Task: estimate the GGA-PBEsol result for Mn4AlGa3Ge4 [I4mm].
Answer: bulk modulus K 136 GPa

Task: estimate the r²SCAN result for BaAlGa3O7 [P6_3].
Answer: bulk modulus K 153 GPa

Q: What does GGA-PBEsol give for CsLi2Sb [Pmmn]?
A: The bulk modulus K is 17 GPa.

Task: estimate the PET-MAD-S 1.6 (machine-learned potential) result for In6GaN7 [I-4m2].
Answer: bulk modulus K 144 GPa